Simulation summary

When an O atom (neighbours Ga at 1.83 Å (which has 4 O), Zn at 1.97 Å (4 O), In at 2.16 Å (4 O); 4.45 Å from the defect) at an O vacancy holding one H (charge 0; as H on metal; the missing O was bonded to 1 In, 1 Ga and 2 Zn; nearest metals Ga at 1.6 Å, Zn at 1.9 Å, In at 2.6 Å, Zn at 2.6 Å and Zn at 3.6 Å) in In-Ga-Zn oxide (amorphous, 1:3:2 metal atomic ratio) is calculated with r²SCAN (remark: not checked against measurements; a learned potential made the glass; it may ionize in a larger cell; this form is never the stable one in HSE06), the one-third of the trace of the ¹⁷O hyperfine tensor is -80.0 MHz, the principal ¹⁷O hyperfine coupling constant of smallest magnitude is -68.0 MHz, the ¹⁷O HFC tensor principal value of intermediate magnitude is -69.0 MHz and the largest-magnitude principal value of the ¹⁷O hyperfine tensor is -101 MHz.
We ran ωB97X-D3(BJ) on gaseous PH(NH2)⁻ (singlet, anion of: amidohydridophosphorus) and found that its E_ZPE is 0.904 eV, its lowest harmonic frequency is 448 cm^-1 and its maximum harmonic vibrational wavenumber is 3592 cm^-1.
We ran RPBE on rescaled r²SCAN geometries on boron trapped by the aluminum vacancy in nickel monoaluminide (Pm-3m) (B coordination: 8 Ni + 6 Al, vacancy E_f included, reference states: α-B (rhombohedral) and pure Al) (remark: not checked against measurements) and found that its solution energy E_sol excluding zero-point energy is 2.21 eV.
When an O atom (bonded to 2 In, 1 Ga and 1 Zn; 3.73 Å from the defect) (the higher in shift of 2 such) at interstitial H (charge +1; as a hydroxyl; nearest metals Zn at 2.3 Å, Zn at 2.4 Å, In at 2.5 Å, Ga at 2.7 Å and Ga at 3.4 Å) in low-density a-InGaZnO4 (ρ = 5.53 g/cm³) is calculated with r²SCAN (remark: not checked against measurements; a learned potential made the glass; without the cell's charged background, about 0.2 eV higher per unit of positive charge; with the core hole its sign may differ), the initial-state O 1s binding energy relative to the average for oxygen in the defect-free film is 0.36 eV and the change in the atom's initial-state O 1s binding energy on introducing the defect is 0.21 eV.
We ran LAK on r²SCAN geometries on an O atom (bonded to 1 In and 2 Ga; 3.94 Å from the defect) at an O vacancy holding two H (charge +2; as one H on metal and a hydroxyl; the missing O was bonded to 1 Ga and 3 Zn; nearest metals Zn at 1.8 Å, Zn at 1.9 Å, Zn at 2.1 Å, Ga at 2.4 Å and In at 3.4 Å) in In-Ga-Zn oxide (amorphous, 1:2:1 metal atomic ratio) (remark: such values missed their lab check; a learned potential made the glass) and found that its electric quadrupole coupling constant C_Q of the O-17 nucleus is 6.04 MHz.
We ran ωB97M-V/C-PCM//B3LYP-D4 on the aqueous reaction Si(CH3)3(NHSi(OH)3) + HF → Si(CH3)3(NH2) + SiF(OH)3 (undissociated molecules at 1 mol/L in pure water, no explicit solvent) (remark: checked against only a few measurements) and found that its free energy of reaction ΔGr (T = 25 °C) is -73.1 kJ/mol.
When adsorbed NH2 on the (0001) surface of ruthenium (1.02 nm² surface supercell) is calculated with rev-vdW-DF2, the WF at 1.0 per nm² is 4.85 eV, the layer-averaged Bader charge of the adsorbates at a surface density of 1.0 nm⁻² is -0.33 e, the WF at 3.9 per nm² is 3.73 eV, the layer-averaged Bader charge of the adsorbates at a surface density of 3.9 nm⁻² is -0.35 e, the WF at 7.9 per nm² is 2.92 eV and the layer-averaged Bader charge of the adsorbates at a surface density of 7.9 nm⁻² is -0.41 e.
We ran r²SCAN on co-substituted layered hexagonal Al0.67Sc0.33N (no buckling allowed) with Mg at a cation fraction of 8.33% and O at an anion fraction of 8.33% (cell and ions relaxed to zero stress, single Al28Sc16Mg4N44O4 SQS cell) (remark: not checked against measurements) and found that its a lattice parameter is 3.446 Å and its c lattice parameter is 4.315 Å.
We ran r²SCAN-D4//ωB97X-D3(BJ) on the gas-phase dissociative ionization e⁻ + AlMe(NEt2) → Al(NEt2)⁺ + CH3 + 2 e⁻ (remark: not checked against measurements) and found that its minimum energy thermochemically required for the reaction at 0 K is 9.11 eV.
We ran LAK on r²SCAN geometries on a Zn atom (bonded to 4 O; 2.59 Å from the defect) at an O vacancy holding one H (charge -1; as H on metal; the missing O was bonded to 1 In and 3 Zn; nearest metals In at 1.4 Å, Zn at 1.8 Å, Zn at 2.1 Å, Zn at 2.7 Å and Zn at 3.3 Å) in indium zinc oxide (amorphous, 1 In per 3 Zn) (remark: such values missed their lab check; a learned potential made the glass; it may ionize in a larger cell; metals trap two of the electrons, and in HSE06 such forms are almost never as stable as charge +1; the sign means little, as η is near 1) and found that its ⁶⁷Zn C_Q is 23.4 MHz.
When the gas-phase dissociative ionization e⁻ + Ru(allyl)I → RuI + allyl⁺ + 2 e⁻ is calculated with ωB97M-V//ωB97X-D3(BJ) (remark: not checked against measurements; unsure, as CCSD(T) disagrees), the minimum energy thermochemically required for the reaction at 0 K is 10.95 eV.
We ran r²SCAN on an O atom (bonded to 1 In and 3 Zn; 3.13 Å from the defect) at interstitial H (charge +1; as a hydroxyl; nearest metals Zn at 2.6 Å, In at 2.6 Å, In at 2.8 Å, Zn at 2.8 Å and Ga at 3.0 Å) in amorphous In-Ga-Zn oxide (In:Ga:Zn = 1:1:2) (remark: such values missed their lab check; a learned potential made the glass; the sign means little, as η is near 1) and found that its electric quadrupole coupling constant C_Q of the O-17 nucleus is 0.97 MHz and its quadrupolar asymmetry parameter ηQ is 0.99.
We ran r²SCAN molecular dynamics on one impact of a neutral 15 eV Ar atom on Br-Si(100)(2×1) with one Si-Br bond on each dimer atom (incident along the normal, aimed at a point 0.1 Å from the highest atom, which is Br, on a line that passes 0.10 Å from Br 2.1 Å above the top and 0.70 Å from Si at the top, slab at 0 K, depths below the host's highest atom, negative above it) (remark: one trajectory, not a mean) and found that its kinetic energy (KE) of the bombarding particle after 66 fs is 2.95 eV.
We ran scalar-relativistic LDA on the isolated neutral Na–La diatomic system (most stable electronic state found, E = 0 for the dissociated atoms) (remark: not checked against measurements) and found that its interatomic potential energy U(r) at r = 1.1 Å is 69.27 eV, its interatomic potential energy U(r) at r = 1.2 Å is 49.14 eV, its interatomic potential energy U(r) at r = 1.3 Å is 35.37 eV, its interatomic potential energy U(r) at r = 1.4 Å is 25.50 eV, its interatomic potential energy U(r) at r = 1.5 Å is 18.37 eV and its interatomic potential energy U(r) at r = 1.6 Å is 13.00 eV.
We ran HSE06 on r²SCAN+rVV10 geometries on halite-type AlN with chromium replacing 41.7% of the host cations (cell and ions relaxed to zero stress, single Al28Cr20N48 SQS cell) (remark: this method missed its lab check; an electronic state is unsure) and found that its calculated bandgap (counting any defect levels) is 1.98 eV.
When the gas-phase reaction GeH3Me → GeH2 + CH4 is calculated with PBE0-D3(BJ) (remark: the same calculation in ωB97M-V missed its lab check), the Δ‡H at 298 K (one step) is 243.6 kJ/mol and the ΔS‡ (298 K, 1 bar), one step is 15 J/(mol K).
We ran scalar-relativistic r²SCAN on the Pt–Pt pair (neutral atoms, isolated) (lowest-energy state found, separate α and β spatial orbitals) and found that its number of excess majority-spin electrons at a distance of 0.45 Å is 2, its number of excess majority-spin electrons at a distance of 0.5 Å is 0.00, its number of excess majority-spin electrons at a distance of 0.8 Å is 2, its number of excess majority-spin electrons at a distance of 0.9 Å is 2, its number of excess majority-spin electrons at a distance of 1 Å is 2 and its number of excess majority-spin electrons at a distance of 1.1 Å is 2.
We ran HSE06 on missing oxygen atom in amorphous In-Ga oxide with an In-to-Ga atomic ratio of 2:1 (Fermi energy at EC, chemical potential set by ½O2) (remark: a learned potential made the glass; not checked against measurements) and found that its standard deviation among samples of the formation energy at the energetically most favorable site, charge +2 is 0.23 eV and its standard deviation among samples of the formation energy at the energetically most favorable site, charge 0 is 0.28 eV.
When Ir(acac)(CO) + SiH2Cl2 → IrH(SiHCl2)(acac)(CO) (oxidative addition, gas phase) (acac: acetylacetonate) is calculated with r²SCAN-D4//ωB97X-D3(BJ) (remark: the same calculation in ωB97M-V missed its lab check on transition metals' reaction enthalpies), the reaction enthalpy ΔHr (298 K) is -278.5 kJ/mol.
When polar o-Hf0.5Zr0.5O2 co-doped on the cation sublattice with Sc (12.5%) and Nb (12.5%) (no applied stress, Hf12Zr12Sc4Nb4O64 quasirandom supercell (one configuration), homogeneous reversal via polar-spacer layer interchange) is calculated with PBEsol (remark: not checked against measurements), the energy of the switched state relative to the initial state, with the dopant sites unchanged is 2.0 meV per formula unit and the ½ΔP on switching, c-axis component is 55.3 μC/cm2.
When interstitial silver near the interface between amorphous HfO2 and the underlying amorphous In3GaZn2O8 (0.5 Å into the amorphous In3GaZn2O8 from interface 2, bonded to 4 O at charge +3, bonded to 3 O + 1 Zn at charge +1) is calculated with HISS (remark: one site in one model; includes a wider rearrangement of the stack; the same calculation in HSE06 missed its lab check), the effective correlation energy U_eff at charge state +2 is 0.25 eV.
When the reaction O-H* + MoOCl4 → O-MoOCl3* + HCl on amorphous MoO3 with 4.1 × 10¹⁴ OH/cm² (model of Mo native oxide) (1.46 nm² surface unit cell) is calculated with r²SCAN+rVV10 (remark: not checked against measurements; one patch of a glass that a learned potential made), the reaction energy between isolated reactants and isolated products is -0.13 eV.
We ran PBEsol on HSE06 geometries on V_O–Al_Zr in hafnium zirconate (Pc) (polar orthorhombic phase, Hf and Zr in alternate (001) planes, charge +2, spin 1/2, on the O site with 2 Hf and 2 Zr at a mean 2.19 Å, about C1 symmetry, nucleus: Hf with 7 O at 2.02 to 2.34 Å, 2.34 Å from the atom with the most spin) and found that its N↑ − N↓ in the atom's Voronoi cell is -0.005 electrons.
When the gas-phase protolysis MoF6 + HCl → MoClF5 + HF is calculated with transition-state theory with Eckart tunneling on ωB97M-V//ωB97X-D3(BJ) (remark: this method missed its lab check on rates; part of the path wasn't followed, so the barrier may be higher), the log₁₀ of the rate coefficient in cm³ molecule⁻¹ s⁻¹ at 100 °C in the high-pressure limit is -26.2, the log₁₀ of the rate coefficient in cm³ molecule⁻¹ s⁻¹ at 200 °C in the high-pressure limit is -23.4, the log₁₀ of the rate coefficient in cm³ molecule⁻¹ s⁻¹ at 300 °C in the high-pressure limit is -21.5 and the log₁₀ of the rate coefficient in cm³ molecule⁻¹ s⁻¹ at 400 °C in the high-pressure limit is -20.1.